Simulation summary

At the PBE level, the (001) surface of WGe2 in I4/mmm (12.3 Å film) shows a work function of 4.47 eV.
According to PBEsol, a (001) slab of rock-salt NaF (d_slab = 13.9 Å) has a VBM depth below vacuum of 6.82 eV.
At the MACE-MPA-0 (machine-learned potential) level, a (010) slab of Ag3 O4 in P2_1/c (d_slab = 9.2 Å) shows a surface energy σ of 0.74 J m-2.
At the r2SCAN level, GaAl3B2As6 in P1 shows a calculated E_g of 0.93 eV.
At the PBE level, Cu6In3AlGa2O12 in P-31m shows a density of 5.932 g/cc, an average nearest-neighbour interatomic distance of 1.925 angstrom, a lattice parameter along the a axis of 5.480 angstrom, a length of lattice vector c of 11.67 angstrom, a mean separation ⟨d⟩ between gallium and its 6 closest neighbors of 2.085 angstrom and a mean separation ⟨d⟩ between aluminum and its 6 closest neighbors of 1.999 angstrom.
According to r2SCAN, the (11-20) surface of TiNbAlC in P-6m2 (6.2 Å film) has a work function of 3.37 eV.
At the PBEsol level, the (11-20) surface of PbCdSe2 in R-3m (8.3 Å film) shows a VBM depth below vacuum of 4.85 eV.
According to PW91, a (100) film of InGaAlAs3 (about 8 Å thick ({100} on the underlying tetragonal axes)) has an electron affinity of 4.05 eV.